Calculated properties

Task: estimate the HSE06 ΔSCF on r²SCAN+rVV10 geometries result for a C atom (bonded to 2 H, C and N; one of 2 alike) of intact adsorbed SiMe3(NEt2) on dried non-crystalline SiO2 with strained, surface-exposed Si and free OH at an areal density of 1.4 nm⁻² (coverage 0.69 per nm²) (remark: its lab check passed, but had no case like this; one small patch, and a learned potential made the glass; the surface is metastable, as it has a lower form).
Answer: C 1s XPS binding energy referred to the vacuum level of the surface before adsorption and calibrated to a single measured peak 291.88 eV